Crystal; System; Theory; Result
WCl3F2 + HF → WCl2F3 + HCl protolysis transition state in the gas phase; on the S = 1/2 spin surface; ωB97X-D3(BJ); "interatomic distance R(W-Cl) of the cleaving bond 2.55 Å; order of the breaking tungsten-chlorine bond from Mayer analysis 0.51; interatomic distance R(H-F) of the cleaving bond 1.29 Å; order of the breaking hydrogen-fluorine bond from Mayer analysis 0.30; length of the forming W–F bond 2.06 Å; Mayer bond index for the forming W-F bond 0.55"
gas-phase formation of W(CH3O)2Cl3 and HCl from W(CH3O)Cl4 and CH3OH by protonolysis; -; ωB97X-D3(BJ); "r(W–Cl) of the reacting bond in the first reactant 2.31 Å; BO_Mayer(W–Cl) of the reacting bond in reactant 1 1.05; q_Hirshfeld(W) in the first reactant 0.58 e; length of the reacting H–O bond in the second reactant 0.96 Å; Mayer bond order (MBO) of the reactive H–O bond in the second reactant 0.98"